Compound  Symmetry  System  Method  Remark  Energy barrier for migration parallel to [001] [eV]  Upper-bound activation energy for migration in three dimensions [eV]  Highest transition-state energy among the impurity hops, referenced to the ground-state impurity–vacancy complex [eV]
orthorhombic titanium disilicide (TiSi<sub>2</sub>)  Cmcm  platinum diffusing by the vacancy mechanism, on the Ti site, paired with a V_Ti, axes a < c < b  optB86b-vdW on r2SCAN geometries  not checked against measurements; activation energies built on it missed their lab check  3.82  5.81  3.82